First-principles data

compound & space group & case & method & remark & result \\
\hline
rhombohedral perovskite lanthanum aluminate & - & substitutional strontium impurity at the lanthanum site paired with a substitutional magnesium impurity at the aluminum site (Sr$_\text{La}$–Mg$_\text{Al}$), in the q = 0 charge state & r²SCAN & such values missed their lab check & initial-state shift in O 1s core-electron binding energy (ΔCEBE) from its perfect-crystal value, for a single atom 4.2 Å from the defect center -0.12 eV; initial-state shift in O 1s core-electron binding energy (ΔCEBE) from its perfect-crystal value, for a single atom 4.3 Å from the defect center -0.03 eV; initial-state shift in O 1s core-electron binding energy (ΔCEBE) from its perfect-crystal value, for a single atom 5.0 Å from the defect center 0.31 eV \\
(101)-oriented α-cristobalite SiO$_{2}$ with a single-silanol surface concentration of 4.9 × 10¹⁴ cm⁻² & - & C atom (in a molecule with no bond to the surface; bonded to 2 H, C and As; one of 3 alike) of intact adsorbed AsEt3, areal coverage of 0.61 per square nanometer & r2SCAN on r2SCAN+rVV10 geometries & - & atoms-in-molecules (AIM) charge on C in the ground state -0.25 e; Bader charge on C in the core-hole state, including the charge of the hole -1.14 e; extra electrons in the adsorbate's Bader volumes with the core hole relative to the ground state (overestimate of charge transfer) 0.07; highest minus lowest initial-state C 1s core-level shift (CLS) among like atoms 0.18 eV \\
(2×2) phase of fcc-site O on Pt(111) at 1/4 ML coverage & - & C atom (in C10H9Ru; bonded to 2 C and Ru, and to Pt of the surface) of the adsorbed product of the step RuCp2 → C10H9Ru* + H* (RuCp2 dissociates at a C-H bond of a ring), areal coverage of 0.94 per square nanometer & RPBE ΔSCF on r2SCAN+rVV10 geometries & its lab check passed, but had no case like this; the program warned about the relaxation's electronic state; the product may have lower forms & C 1s BE (vs. E$_{F}$, one-point calibration to experiment) 284.32 eV \\
W_Hf point defect close to the interface of amorphous HfO$_{2}$ on amorphous SiO$_{2}$ & - & 0.3 Å from interface 2 in a-HfO$_{2}$, coordinated by 7 O & HSE & one site in one model & net spin moment, q = 0 2 μB; d(W–O), shortest bond of the W atom, q = 0 1.991 angstrom; q$_{IAO}$(W), charge state 0 1.65 e; largest local magnetic moment by Hirshfeld analysis, on W, charge state 0 1.58 μB \\
Ge (germanium) & - & sulfur on a lattice site (S$_\text{Ge}$), 1E20 defects/cc, defect charge +2, free-carrier scattering off & PBEsol (partly with r2SCAN force constants) + T-matrix and Boltzmann transport & the same calculation in r2SCAN missed its lab check on dopants that give free carriers; from a small supercell, whose images affect the defect strongly; the host's gap nearly or wholly closes in this functional; the force constants are rough; sensitive to a small gap between the defect's levels & 200 K lattice thermal conductivity 58.7 W m-1 K-1; 400 K lattice thermal conductivity 30.0 W m-1 K-1; 600 K lattice thermal conductivity 19.7 W m-1 K-1 \\
MgO (magnesium oxide) & - & substitutional lead impurity at the magnesium site (Pb$_\text{Mg}$), charge 0, atom: Mg with 6 O at 1.95 to 2.13 Å, 4.3 Å from the defect & r²SCAN & - & QTAIM atomic charge of Mg in the ground state 1.66 e; Mg Bader charge variation ΔQ with respect to the perfect lattice -0.01 e \\
As_Ga near the Al$_{2}$O$_{3}$/In$_{0.5}$Ga$_{0.5}$As(001) interface with As termination of the In$_{0.5}$Ga$_{0.5}$As & - & 5.4 Å from interface 2 on the In$_{0.5}$Ga$_{0.5}$As side, lower As-terminated In$_{0.5}$Ga$_{0.5}$As (001) abutting Al$_{2}$O$_{3}$, 4×As coordination & HSE & one site in one model; one charge is only metastable; not converged with the cell's size; this method missed its lab check & E(0/-2) − E$_{V}$, with E$_{V}$ of In$_{0.5}$Ga$_{0.5}$As 0.88 eV; distance below the In$_{0.5}$Ga$_{0.5}$As CBM of the Fermi level at which charge states 0 and -2 have equal formation energy -0.36 eV; Fermi level above the amorphous Al$_{2}$O$_{3}$ VBM at which charge states 0 and -2 have equal formation energy 4.47 eV; (0/-2) charge transition level below the CBM of amorphous Al$_{2}$O$_{3}$ 0.97 eV; E(-1/-2) − E$_{V}$, with E$_{V}$ of In$_{0.5}$Ga$_{0.5}$As 0.66 eV; distance below the In$_{0.5}$Ga$_{0.5}$As CBM of the Fermi level at which charge states -1 and -2 have equal formation energy -0.14 eV \\
In-Zn-O in the amorphous phase (In:Zn at. ratio 1:5) & - & Zn atom (neighbours O at 1.94, 1.95, 1.99 and 2.04 Å; nearest metal Zn at 2.76 Å; 2.49 Å from the defect) at interstitial H (charge +1; as a hydroxyl; nearest metals Zn at 2.2 Å, Zn at 2.4 Å, Zn at 2.5 Å, Zn at 2.6 Å and Zn at 3.0 Å) & HSE06 ΔSCF on r2SCAN geometries & not checked against measurements; a learned potential made the glass; includes a lasting rearrangement of the glass; without the cell's charged background, about 0.2 eV higher per unit of positive charge & Zn 2p core-level binding energy shift relative to the Zn average in the defect-free film 0.32 eV \\
combined attack of H$_{3}$PO$_{4}$(aq) and H$_{3}$O⁺(aq) that cleaves the Si–N bond in silicon nitride modeled as the cluster Si(NH$_{2}$)$_{2}$(OH)-NHSiH$_{3}$ & - & 3 extra explicit H2O, [preassociated etchant] = 1 M, associative mechanism & r2SCAN-D4/SMD//B3LYP-D4 & this method missed its lab check & Gibbs energy ΔG at 25 °C of the third intermediate (an adduct) referenced to infinitely separated reactants -69.3 kJ mol⁻¹ \\
ZnO (hexagonal, P63mc) with 6.25% Ta occupancy on the Zn site (2.6×10²¹ cm⁻³) & - & neutral-dopant supercell, cell held at the pristine r2SCAN lattice, point symmetry 1 at the site, spin-orbit coupling omitted & HSE06 on r2SCAN geometries & not checked against measurements; the host is distorted throughout the cell; another form is close in energy, and other methods may prefer it; its carriers are neither clearly free nor bound; the conduction band edge is ill-defined & conduction band edge shift ΔE$_{c}$ on doping (lowest split level) -1.244 eV; lowest-sublevel spectral weight of the split conduction band minimum (CBM) 54 %; shift of the second-lowest split CBM level upon doping 0.893 eV; spectral weight of the second-lowest level of the split conduction band edge 31 % \\
cubic CuI (copper(I) iodide) & F$\bar{4}$3m, cubic & stretched along [100], otherwise unconstrained & r²SCAN & past the first instability in r2SCAN & transverse strain along [010] at 30% tensile strain -8.4 %; transverse strain along [010] at 32.5% tensile strain -8.7 %; transverse strain along [010] at 35% tensile strain -9.0 %; transverse strain along [010] at 37.5% tensile strain -9.3 %; transverse strain along [010] at 40% tensile strain -9.5 %; transverse strain along [010] at 42.5% tensile strain -9.7 % \\
gaseous ZnH(OH) & - & name: hydrido(hydroxo)zinc & binary-encounter-Bethe (BEB) theory on G0W0 levels//ωB97X-D3(BJ) & not checked against measurements & rate coefficient for ionization by electron impact (Maxwell–Boltzmann distribution, k_BT_e = 2 eV) 9e-17 m³/s; rate coefficient for ionization by electron impact (Maxwell–Boltzmann distribution, k_BT_e = 3 eV) 8.5e-16 m³/s; rate coefficient for ionization by electron impact (Maxwell–Boltzmann distribution, k_BT_e = 5 eV) 6e-15 m³/s; rate coefficient for ionization by electron impact (Maxwell–Boltzmann distribution, k_BT_e = 10 eV) 3.3e-14 m³/s \\
(Ba, Hf) co-substituted perovskite SrTiO$_{3}$ (6 Ba on Sr sites and 6 Hf on Ti sites per 8 formula units) & - & one quasirandom supercell, relaxed to zero stress, Cm, pseudocubic axes chosen so that a ≤ b ≤ c & LDA & not checked against measurements; the cell is polar, so this may be a frozen ferroelectric's response; omits the quantum motion that keeps real SrTiO3 non-polar; includes local shifts around the defects & P$_{ion}$ (formal charges) 7.3 μC/cm2 \\
ZrB2 & P6/mmm & Sb migration by the vacancy mechanism, on Zr's site, paired with a vacancy of Zr & PBEsol on r2SCAN geometries & not checked against measurements; may not be converged with the cell's size & solute–vacancy binding enthalpy at 0 K (positive when the pair is bound) 0.64 eV \\
m-zirconia & - & substitutional carbon impurity at the oxygen site (C$_\text{O}$), O_3c site, charge state q = -2 & r²SCAN & - & C displacement from the ideal lattice site 0.25 angstrom \\
reaction ZrCp2Cl2* + SiCl3* → ZrCp2Cl* + SiCl4* on Si-terminated ZrSi2(021) (axes c < a < b) & - & - & harmonic transition-state theory on r2SCAN+rVV10//rev-vdW-DF2 & the same calculation in rev-vdW-DF2 missed its lab check on barriers & lg(k$_{f}$/s⁻¹) at 200 °C, site-normalised, unit coverages -1.0; lg(k$_{f}$/s⁻¹) at 300 °C, site-normalised, unit coverages 1.2; lg(k$_{f}$/s⁻¹) at 400 °C, site-normalised, unit coverages 2.8 \\
bare TiN(100) & - & F atom (bonded to Si, and to Ti of the surface; one of 2 alike) of intact adsorbed SiF2, coverage 0.86 per nm² & r2SCAN on r2SCAN+rVV10 geometries & - & atoms-in-molecules (AIM) charge on F in the ground state -0.87 e; Bader charge on F in the core-hole state, including the charge of the hole -0.11 e; extra electrons in the adsorbate's Bader volumes with the core hole relative to the ground state (overestimate of charge transfer) 0.46 \\
tetragonal MoSi$_{2}$ (molybdenum disilicide) & I4/mmm, tetragonal & substitutional manganese impurity at the molybdenum site (Mn$_\text{Mo}$), Δμ$_{i}$ ≤ 0 and vacancy E$_{f}$ ≥ 0 as the only bounds on the rich limits, no limits from other compounds & PBEsol on r2SCAN geometries & not checked against measurements; may not be converged with the cell's size & Mn impurity formation energy in the Mo-rich limit, referenced to bulk Mn 0.84 eV; Mn impurity formation energy in the Si-rich limit, referenced to bulk Mn -0.96 eV \\
4H-silicon carbide & - & substitutional sodium impurity at the carbon site (Na$_\text{C}$), 4H, h-site C, charge +2, 1 unpaired electron, Na relaxed away from the site, interstitial-plus-vacancy-like & PBEsol (partly with r2SCAN force constants) + T-matrix & not checked against measurements; the defect's scattering is probably a little low; a charged defect's resonance can depend on the cell's size; leaves out scattering by the defect's spin or reorientation; from a small supercell, whose images affect the defect strongly; rough, as a distortion around the defect is nearly unstable; sensitive to a small gap between the defect's levels & lowest resonant phonon-scattering frequency, sharp or broad, from the scattering phase shifts 3.0 THz \\
gas-phase dissociative electron attachment e⁻ + MoF5(hmds) → MoF4(hmds) + F⁻ & - & hmds: bis(trimethylsilyl)amido & r2SCAN-D4//ωB97X-D3(BJ) & not checked against measurements & thermochemical threshold at 0 K 0.52 eV \\
subsurface interstitial N in stepped Ir(211) & - & 4 N adatoms per cell (5.5 nm⁻²), the most weakly bound one moved to its preferred site between 2.15 and 4.3 Å deep while the rest remain adsorbed & BEEF-vdW on rescaled rev-vdW-DF2 geometries & the same calculation in rev-vdW-DF2 missed its lab check on pure metals; reference state: metastable, as a structure with two adatoms bonded lies lower & relative energy (on-surface nitrogen taken as zero) 2.57 eV \\
the gas-phase ion-pair formation e⁻ + SH(NMe2) → SH⁻ + NMe2⁺ (rearranged) + e⁻ & - & - & PBE0-D3(BJ)//ωB97X-D3(BJ) & not checked against measurements & thermochemical threshold at 0 K 6.13 eV \\
Ga-Zn-O in the amorphous phase (Ga:Zn at. ratio 2:1) & - & Ga atom (bonded to 4 O; 3.76 Å from the defect) at an O vacancy holding two H (charge 0; as two H on metals; the missing O was bonded to 2 Ga and 2 Zn; nearest metals Ga at 2.2 Å, Ga at 2.4 Å, Zn at 2.5 Å, Zn at 2.6 Å and Ga at 3.6 Å) & HSE06 on r2SCAN geometries & such values missed their lab check; a learned potential made the glass & C_Q (e²qQ/h) of ⁷¹Ga 13.0 MHz \\
AlN(10-10), with one OH on each top Al and one H on each top N & - & band of the O-H stretch of weakly hydrogen-bonded OH bonded to Al (3 modes per cell) at the reacting site before the step O-H* + Hf(NMe2)4 → O-Hf(NMe2)3* + HNMe2, 0.9 nm² cell & GGA-PBEsol & not checked against measurements; rough, from few k-points & sum of the two in-plane components of the infrared intensity per cell 520 km/mol \\
amorphous In-Ga-Zn oxide (In:Ga:Zn = 5:1:6) & - & Ga atom (bonded to 4 O; 2.95 Å from the defect) at interstitial H (charge -1; as a hydroxyl; nearest metals Zn at 2.3 Å, Zn at 2.4 Å, Zn at 2.5 Å, In at 2.9 Å and Zn at 2.9 Å) & HSE06 on r2SCAN geometries & such values missed their lab check; a learned potential made the glass; it may ionize in a larger cell; metals trap two of the electrons, and in HSE06 such forms are almost never as stable as charge +1; includes a lasting rearrangement of the glass & C_Q (e²qQ/h) of ⁷¹Ga -9.1 MHz \\
amorphous Ga$_{2}$O$_{3}$ (a-Ga$_{2}$O$_{3}$) & - & O atom (of those within 4 Å) whose 1s level changes most at interstitial H (charge -1) & LAK ΔSCF on r2SCAN geometries & not checked against measurements; a learned potential made the glass; some sites aren't minima in HSE06; some sites include a lasting rearrangement of the glass; most sites probably have a lower form & dispersion (1 s.d.) of oxygen 1s core-level shifts among 33 sites 0.48 eV \\
aqueous cleavage of the Si-Ge bond of SiH2-Ge on an edge of a ten-atom cage cut from silicon and capped with H, as on a (100) face, with Si elsewhere (a cluster model of SiGe) by water & - & associative mechanism in pure water, 3 extra explicit H2O, alternative to the lowest-energy path found & LC-ωPBE-D3(BJ)/SMD//B3LYP-D4 & this method missed its lab check; rough, as a constrained structure stands in for a saddle; a structure keeps a stray imaginary mode; ωB97M-V's barriers for Ge and SiGe are far above those from measured etch rates & ΔG‡(25 °C, largest rise from reactants or any earlier minimum) 129.7 kJ mol⁻¹ \\
GaN (gallium nitride) & - & diffusion of interstitial molybdenum, path: the lowest for long-range travel within one plane, charge +2 & HSE & a rival form or path lies close; the supercell may bias an open shell's anisotropy; a loosely converged saddle; not checked against measurements & dE_m/dε for in-plane biaxial strain, (001) plane (ε > 0 in tension) -35 meV/%; smallest signed change in migration barrier per unit tensile strain over all orientations, uniaxial stress along [100] -49 meV/%; upper limit over orientations of the slope of hopping barrier versus tensile strain, uniaxial loading along [100] 20 meV/% \\
amorphous hydrogenated silicon carbide (a-SiC:H) containing 42 at.% hydrogen (Si$_{40}$C$_{44}$H$_{60}$ model) & - & reaction Si-C + CH3OH → Si-OCH3 + H-C of one molecule with one Si-C bond, at one 1.89 Å bond picked for a low product, with the attacked Si bonded to 4 C, and the leaving C to 1 H and 3 Si at angles of 84°, 113° and 116° to the bond, before the molecule comes & r2SCAN+rVV10 & the glass is a bond-switching model & net atomic charge on the attacked Si (Bader) 2.78 e; AIM charge on the departing carbon atom -2.03 e \\
dissociation of adsorbed SiH$_{2}$Cl$_{2}$ into adsorbed SiHCl$_{2}$ and adsorbed H on the Si-terminated (011) surface of IrSi (b < a < c setting) precovered with 19.1 Ir per nm² & - & in-plane cell area 1.57 nm² & optB88-vdW//rev-vdW-DF2 & the same calculation in rev-vdW-DF2 missed its lab check on clean surfaces' barriers; the saddle is mainly another motion than the bond's breaking; the clean surface's value is doubtful & E$_{TS}$(covered) − E$_{TS}$(clean), both relative to the gas phase -0.28 eV \\
Ga-Zn-O in the amorphous phase (Ga:Zn at. ratio 1:2) & - & Ga atom (bonded to 4 O; 3.97 Å from the defect) at an O vacancy holding one H (charge -1; as H on metal; the missing O was bonded to 4 Zn; nearest metals Zn at 1.8 Å, Zn at 1.8 Å, Zn at 2.0 Å, Zn at 2.2 Å and Ga at 3.1 Å) & r²SCAN & such values missed their lab check; a learned potential made the glass; it may ionize in a larger cell; metals trap two of the electrons, and in HSE06 such forms are almost never as stable as charge +1 & C_Q (e²qQ/h) of ⁷¹Ga 13.3 MHz; η (EFG) 0.12 \\
O interstitial near the amorphous SiO$_{2}$/amorphous InGaZnO$_{4}$ interface & - & d = 1.8 Å from interface 1 into a-SiO$_{2}$, bonding: 2 Si (q = +2), 2 Si (q = -2) & HSE & one site in one model; a metastable level; includes a wider rearrangement of the stack; the defect moves or rebonds away from this site; not converged with the cell's size; this method missed its lab check & Fermi level above the amorphous InGaZnO$_{4}$ VBM at which charge states +1 and 0 have equal formation energy 0.78 eV; (+1/0) charge transition level below the CBM of amorphous InGaZnO$_{4}$ 1.85 eV; Fermi level above the amorphous SiO$_{2}$ VBM at which charge states +1 and 0 have equal formation energy 1.28 eV; (+1/0) charge transition level below the CBM of amorphous SiO$_{2}$ 6.19 eV \\